DFT results

* hydrogenated amorphous silicon nitride (SiN:H) with 20% H (modelled as Si44N62H26), reaction Si-N + H2O → Si-OH + H-N of one molecule with one Si-N bond, at one 1.71 Å bond picked as typical, with the attacked Si bonded to 4 N, and the leaving N to 3 Si at angles of 111° and 131° to the bond, before the molecule comes: r2SCAN+rVV10 (remark: the glass is a bond-switching model) Bader atomic charge Q of the attacked silicon centre 3.09 e, net atomic charge of the leaving N from Bader analysis -2.32 e
* carbon-bridged OSG (SiCOH) with bridging CH2:O = 1:3 (model Si32C16O48H32), reaction Si-C + NH3 → Si-NH2 + H-C of one molecule with one Si-C bond, at the TS, single site selected for low E_TS, initial d(Si–C) = 1.88 Å, attacked Si bonded to 1 O + 3 C, leaving C to 2 H + 2 Si at θ = 103°, 112°, 120° from this bond: r2SCAN+rVV10 (remark: the glass is a bond-switching model) Bader atomic charge Q of the attacked silicon centre 2.96 e, net atomic charge of the leaving C from Bader analysis -1.21 e, Bader charge on the N atom of the molecule -1.51 e, atoms-in-molecules (AIM) net charge of the transferred hydrogen 0.53 e
* amorphous Si36F8O68 representing fluorosilicate glass (SiOF) with 7 at.% F, reaction Si-F + HCl → Si-Cl + HF of one molecule with one Si-F bond, at one 1.57 Å bond picked as typical, with the attacked Si bonded to 1 F and 3 O, and the leaving F to 1 Si, at the transition state: r2SCAN+rVV10 (remark: the glass is a bond-switching model) Bader atomic charge Q of the attacked silicon centre 3.22 e, net atomic charge of the leaving F from Bader analysis -0.79 e, Bader charge on the Cl atom of the molecule -0.57 e, atoms-in-molecules (AIM) net charge of the transferred hydrogen 0.58 e
* OSG network (SiCOH) of composition Si27C18O45H54 with 1.5 silicon atoms per CH3 group, reaction Si-CH3 + CH3OH → Si-OCH3 + CH4 of one molecule with one Si-CH3 bond, saddle-point configuration for scission of one 1.85 Å bond selected as typical, 3 O and 1 C on the attacked Si, 3 H and 1 Si on the outgoing C, whose other bonds start at 111°, 111° and 111° to it: r2SCAN+rVV10 (remark: the glass is a bond-switching model) Bader atomic charge Q of the attacked silicon centre 3.18 e, net atomic charge of the leaving C from Bader analysis -0.59 e, Bader charge on the O atom of the molecule -1.32 e, atoms-in-molecules (AIM) net charge of the transferred hydrogen 0.57 e
* amorphous Si40O40N18C10H14 cell representing SiOCN with 11 at.% H, reaction Si-N + H2 → Si-H + H-N of one molecule with one Si-N bond, at one 1.73 Å bond picked for a low transition state, with the attacked Si bonded to 2 O, 1 N and 1 C, and the leaving N to 3 Si at angles of 107° and 135° to the bond, before the molecule comes: r2SCAN+rVV10 (remark: the glass is a bond-switching model) Bader atomic charge Q of the attacked silicon centre 3.07 e, net atomic charge of the leaving N from Bader analysis -2.31 e
* amorphous Si28B24N54C8H10 cell representing SiBCN with 8 at.% H, reaction Si-N + HF → Si-F + H-N of one molecule with one Si-N bond, at one 1.8 Å bond picked for a low transition state, with the attacked Si bonded to 3 N and 1 C, and the leaving N to 3 Si at angles of 100° and 107° to the bond, in the product: r2SCAN+rVV10 (remark: the glass is a bond-switching model; the attacked bond doesn't fully break) Bader atomic charge Q of the attacked silicon centre 3.02 e, net atomic charge of the leaving N from Bader analysis -1.97 e, Bader charge on the F atom of the molecule -0.87 e, atoms-in-molecules (AIM) net charge of the transferred hydrogen 0.46 e
* silicon oxycarbide (amorphous, 9 at% C, 0 at% H, model formula Si42C10O64), reaction Si-O + H2O → Si-OH + H-O of one molecule with one Si-O bond, one 1.63 Å bond taken as typical, in a 134° Si–O–Si linkage with 4 O on the attacked Si and 2 Si on the leaving-group O, once the product has formed: r2SCAN+rVV10 (remark: the glass is a bond-switching model; the attacked bond doesn't fully break) Bader atomic charge Q of the attacked silicon centre 3.26 e, net atomic charge of the leaving O from Bader analysis -1.51 e, Bader charge on the O atom of the molecule -1.44 e, atoms-in-molecules (AIM) net charge of the transferred hydrogen 0.69 e
* a-SiCN:H with 39 at.% H (modeled as Si36N22C28H54), reaction Si-H + HF → Si-F + H2 of one molecule with one Si-H bond, at one 1.5 Å bond picked as typical, with the attacked Si bonded to 1 H, 1 N and 2 C, and the leaving H to 1 Si, before the molecule comes: r2SCAN+rVV10 (remark: the glass is a bond-switching model) Bader atomic charge Q of the attacked silicon centre 2.82 e, net atomic charge of the leaving H from Bader analysis -0.69 e
* amorphous phase of Al2SiO5, reaction Si-O + HF → Si-F + H-O of one molecule with one Si-O bond, at one 1.7 Å bond picked as typical, with the attacked Si bonded to 4 O, and the leaving O to 2 Si and 1 Al at angles of 92° and 139° to the bond, before the molecule comes: r2SCAN+rVV10 (remark: a learned potential made the glass) Bader atomic charge Q of the attacked silicon centre 3.24 e, net atomic charge of the leaving O from Bader analysis -1.67 e
* a-Si:H supercell of composition H12Si108 (hydrogen atomic fraction 10%), reaction Si-H + H2 → Si-H + H2 of one molecule with one Si-H bond, at one 1.5 Å bond picked as typical, with the attacked Si bonded to H at 1.50, Si at 2.38, Si at 2.39 and Si at 2.41 Å, and the leaving H to 1 Si, before the molecule comes: r2SCAN+rVV10 (remark: a learned potential made the glass) Bader atomic charge Q of the attacked silicon centre 0.58 e, net atomic charge of the leaving H from Bader analysis -0.64 e
* amorphous hydrogenated silicon carbide (a-SiC:H) containing 42 at.% hydrogen (Si40C44H60 model), reaction Si-C + H2 → Si-H + H-C of one molecule with one Si-C bond, at one 1.88 Å bond picked as typical, with the attacked Si bonded to 4 C, and the leaving C to 2 H and 2 Si at angles of 107°, 108° and 111° to the bond, with the molecule beside it, before it reacts: r2SCAN+rVV10 (remark: the glass is a bond-switching model) Bader atomic charge Q of the attacked silicon centre 2.72 e, net atomic charge of the leaving C from Bader analysis -1.44 e, Bader charge of the molecule-derived attacking H 0.00 e, atoms-in-molecules (AIM) net charge of the transferred hydrogen -0.01 e
* methyl-terminated OSG (SiCOH) with Me/Si = 1.0 (Si22C22O33H66 cell), reaction Si-O + HBr → Si-Br + H-O of one molecule with one Si-O bond, at one 1.64 Å bond picked for a low transition state, with the attacked Si bonded to O at 1.61, O at 1.64, O at 1.64 and C at 1.84 Å, and the leaving O to 2 Si at an angle of 127° to the bond, in the product: r2SCAN+rVV10 (remark: the glass is a bond-switching model) Bader atomic charge Q of the attacked silicon centre 3.01 e, net atomic charge of the leaving O from Bader analysis -1.46 e, Bader charge on the Br atom of the molecule -0.71 e, atoms-in-molecules (AIM) net charge of the transferred hydrogen 0.63 e
* OSG (SiCOH) with one methyl group per three Si atoms (modeled as Si30C10O55H30), reaction Si-O + HF → Si-F + H-O of one molecule with one Si-O bond, reactant geometry with the molecule by one typical bond, r(Si–O) = 1.6 Å, θ(Si–O–Si) = 164°, CN(attacked Si) = 4 O, CN(leaving O) = 2 Si: r2SCAN+rVV10 (remark: the glass is a bond-switching model) Bader atomic charge Q of the attacked silicon centre 3.28 e, net atomic charge of the leaving O from Bader analysis -1.64 e, Bader charge on the F atom of the molecule -0.81 e, atoms-in-molecules (AIM) net charge of the transferred hydrogen 0.76 e
* amorphous phase of SiO2, reaction Si-O + HF → Si-F + H-O of one molecule with one Si-O bond, at one 1.65 Å bond picked for a low product, with the attacked Si bonded to 4 O, and the leaving O to 2 Si at an angle of 157° to the bond, before the molecule comes: r2SCAN+rVV10 (remark: a learned potential made the glass) Bader atomic charge Q of the attacked silicon centre 3.27 e, net atomic charge of the leaving O from Bader analysis -1.64 e
* phosphosilicate glass (P/Si molar ratio 0.125, simulated as Si32P4O74), reaction Si-O + H2 → Si-H + H-O of one molecule with one Si-O bond, at one 1.63 Å bond picked for a low product, with the attacked Si bonded to 4 O, and the leaving O to 2 Si at an angle of 156° to the bond, before the molecule comes: r2SCAN+rVV10 (remark: the glass is a bond-switching model) Bader atomic charge Q of the attacked silicon centre 3.27 e, net atomic charge of the leaving O from Bader analysis -1.64 e
* SiO2 glass with six Si atoms per OH group (represented by Si36O75H6), reaction Si-OH + H2O → Si-OH + H2O of one molecule with one Si-OH bond, at one 1.61 Å bond picked as typical, with the attacked Si bonded to 4 O, and the leaving O to 1 H and 1 Si at an angle of 127° to the bond, before the molecule comes: r2SCAN+rVV10 (remark: the glass is a bond-switching model) Bader atomic charge Q of the attacked silicon centre 3.26 e, net atomic charge of the leaving O from Bader analysis -1.48 e
* amorphous phase of Si2N2O, reaction Si-N + H2 → Si-H + H-N of one molecule with one Si-N bond, TS, one site selected for low E_TS: d(Si–N) = 1.77 Å, CN(attacked Si) = 4 N, CN(leaving N) = 3 Si, angles to the bond 120° and 132°: r2SCAN+rVV10 (remark: a learned potential made the glass; other bonds change too; the highest of 2 saddles) Bader atomic charge Q of the attacked silicon centre 2.98 e, net atomic charge of the leaving N from Bader analysis -1.99 e, Bader charge of the molecule-derived attacking H -0.68 e, atoms-in-molecules (AIM) net charge of the transferred hydrogen 0.44 e
* amorphous Y2Si2O7, reaction Si-O + H2O → Si-OH + H-O of one molecule with one Si-O bond, at one 1.64 Å bond picked as typical, with the attacked Si bonded to 4 O, and the leaving O to 1 Si and 2 Y at angles of 97° and 124° to the bond, in the product: r2SCAN+rVV10 (remark: a learned potential made the glass; other bonds change too) Bader atomic charge Q of the attacked silicon centre 3.22 e, net atomic charge of the leaving O from Bader analysis -1.38 e, Bader charge on the O atom of the molecule -1.47 e, atoms-in-molecules (AIM) net charge of the transferred hydrogen 0.64 e
* amorphous phase of Si4O5N2, reaction Si-O + NH3 → Si-NH2 + H-O of one molecule with one Si-O bond, at one 1.67 Å bond picked for a low transition state and for a low product, with the attacked Si bonded to 3 O and 1 N, and the leaving O to 2 Si at an angle of 91° to the bond, in the product: r2SCAN+rVV10 (remark: a learned potential made the glass; other bonds change too) Bader atomic charge Q of the attacked silicon centre 3.21 e, net atomic charge of the leaving O from Bader analysis -1.47 e, Bader charge on the N atom of the molecule -1.70 e, atoms-in-molecules (AIM) net charge of the transferred hydrogen 0.64 e
* amorphous phase of La2Si2O7, reaction Si-O + H2O → Si-OH + H-O of one molecule with one Si-O bond, at one 1.59 Å bond picked for a low transition state, with the attacked Si bonded to 4 O, and the leaving O to 1 Si and 2 La at angles of 105° and 141° to the bond, at the transition state: r2SCAN+rVV10 (remark: a learned potential made the glass; other bonds change too; the attacked bond doesn't fully break; a higher saddle may lie on the way) Bader atomic charge Q of the attacked silicon centre 3.22 e, net atomic charge of the leaving O from Bader analysis -1.49 e, Bader charge on the O atom of the molecule -1.35 e, atoms-in-molecules (AIM) net charge of the transferred hydrogen 0.66 e
* a-SiCN:H with 21 at.% H (modeled as Si46N32C26H28), reaction Si-C + HF → Si-F + H-C of one molecule with one Si-C bond, at one 1.91 Å bond picked for a low product, with the attacked Si bonded to 2 N and 2 C, and the leaving C to 1 H and 3 Si at angles of 84°, 114° and 122° to the bond, at the transition state: r2SCAN+rVV10 (remark: the glass is a bond-switching model) Bader atomic charge Q of the attacked silicon centre 2.97 e, net atomic charge of the leaving C from Bader analysis -1.98 e, Bader charge on the F atom of the molecule -0.79 e, atoms-in-molecules (AIM) net charge of the transferred hydrogen 0.52 e
* a-SiO_x with x = 1.5 (simulation cell: Si44O66), reaction Si-Si + HF → Si-F + H-Si of one molecule with one Si-Si bond, at one 2.33 Å bond picked as typical, with the attacked Si bonded to 1 O and 3 Si, and the leaving Si to 3 O and 1 Si at angles of 105°, 110° and 115° to the bond, with the molecule beside it, before it reacts: r2SCAN+rVV10 (remark: the glass is a bond-switching model) Bader atomic charge Q of the attacked silicon centre 1.19 e, net atomic charge of the leaving Si from Bader analysis 2.09 e, Bader charge on the F atom of the molecule -0.81 e, atoms-in-molecules (AIM) net charge of the transferred hydrogen 0.74 e
* a-SiO_x with x = 1.75 (simulation cell: Si40O70), reaction Si-O + HF → Si-F + H-O of one molecule with one Si-O bond, saddle-point geometry for one typical bond, originally r(Si–O) = 1.62 Å, θ(Si–O–Si) = 135°, CN(attacked Si) = 4 O, CN(leaving O) = 2 Si: r2SCAN+rVV10 (remark: the glass is a bond-switching model; the attacked bond doesn't fully break; a higher saddle may lie on the way) Bader atomic charge Q of the attacked silicon centre 3.26 e, net atomic charge of the leaving O from Bader analysis -1.54 e, Bader charge on the F atom of the molecule -0.82 e, atoms-in-molecules (AIM) net charge of the transferred hydrogen 0.68 e
* amorphous phase of Si3N4, reaction Si-N + NH3 → Si-NH2 + H-N of one molecule with one Si-N bond, post-reaction structure, one 1.8 Å bond selected for a low transition state, 4 N on the attacked Si, 3 Si on the leaving N, angles to that bond at N of 114° and 115°: r2SCAN+rVV10 (remark: a learned potential made the glass; other bonds change too; the attacked bond doesn't fully break) Bader atomic charge Q of the attacked silicon centre 3.06 e, net atomic charge of the leaving N from Bader analysis -2.02 e, Bader charge on the N atom of the molecule -1.70 e, atoms-in-molecules (AIM) net charge of the transferred hydrogen 0.46 e